Calculated properties

Compound; Symmetry; System; lab value; Theory; Result
monoclinic Sr3GaSb3 (strontium gallium antimonide); P2_1/c; NSP calculation; Sr3GaSb3 (P21/c): density 4.92 g/cm³ (theoretical density from unit cell); r2SCAN; "D_calc 4.85 g/cc; cohesive energy (E_coh) 3.33 eV/atom"
orthorhombic Nb2Mn2Fe2Si5 (niobium manganese iron silicide); Ibam; -; -; r2SCAN; bulk elastic modulus 166 GPa